DFT results

Within r²SCAN+rVV10, the orthorhombic Si₂CN₄ (100)/face-centered cubic Al (111) interface (remark: this method missed its lab check) is found to have a normal component of the film's electronic dielectric tensor of 2.89. R-3m YOF(01-12) on Fm-3m Ag(111) was studied in r²SCAN+rVV10 (remark: this method missed its lab check), where its normal component of the film's electronic dielectric tensor equals 3.31. Within r²SCAN+rVV10, the orthorhombic CaZrO₃ (010)/hexagonal WN (101̄2) interface (remark: this method missed its lab check) is found to have a normal component of the film's electronic dielectric tensor of 4.23. Within r²SCAN+rVV10, the rhombohedral Al₂O₃ (0001)/ML MoS₂ interface (remark: this method missed its lab check) is found to have a normal component of the film's electronic dielectric tensor of 3.09. Within r²SCAN+rVV10, the orthorhombic AlGaN₂ (100)/hexagonal WC (112̄0) interface (remark: this method missed its lab check) is found to have a normal component of the film's electronic dielectric tensor of 4.76. Fm-3m SrF2(111) on Fm-3m TiN(100) was studied in r²SCAN+rVV10 (remark: this method missed its lab check), where its normal component of the film's electronic dielectric tensor equals 2.18. Within r²SCAN+rVV10, the tetragonal LaOF (100)/cubic NiAl (110) interface (remark: this method missed its lab check) is found to have a normal component of the film's electronic dielectric tensor of 3.55. Within r²SCAN+rVV10, the trigonal Ca(OH)₂ (0001)/body-centered cubic Ta (110) interface (remark: this method missed its lab check) is found to have a normal component of the film's electronic dielectric tensor of 2.49. the TiO₂ (101) (P4₂/mnm)/cubic Ir (111) interface was studied in r²SCAN+rVV10 (remark: this method missed its lab check), where its normal component of the film's electronic dielectric tensor equals 7.42. Within r²SCAN+rVV10, the monoclinic HfO₂ (111̄)/body-centered cubic Ta (100) interface (remark: this method missed its lab check) is found to have a normal component of the film's electronic dielectric tensor of 4.52. Pnma SrHfO3(101) on P63/mmc Ru(10-10) was studied in r²SCAN+rVV10 (remark: this method missed its lab check), where its normal component of the film's electronic dielectric tensor equals 4.12. Within r²SCAN+rVV10, the cubic LaAlO₃ (110)/rock-salt NbN (100) interface (remark: carriers leaked into the film; this method missed its lab check) is found to have a normal component of the film's electronic dielectric tensor of 4.48. the tetragonal MgF₂ (100)/tetragonal Mo₂N (001) interface was studied in r²SCAN+rVV10 (remark: this method missed its lab check), where its normal component of the film's electronic dielectric tensor equals 1.96. the orthorhombic CaZrO₃ (010)/cubic VN (100) interface was studied in r²SCAN+rVV10 (remark: this method missed its lab check), where its normal component of the film's electronic dielectric tensor equals 4.23. the cubic ZnGa₂O₄ (100)/face-centered cubic Au (100) interface was studied in r²SCAN+rVV10 (remark: this method missed its lab check), where its normal component of the film's electronic dielectric tensor equals 4.03. Within r²SCAN+rVV10, the orthorhombic SrZrO₃ (010)/hexagonal WC (101̄0) interface (remark: this method missed its lab check) is found to have a normal component of the film's electronic dielectric tensor of 4.25.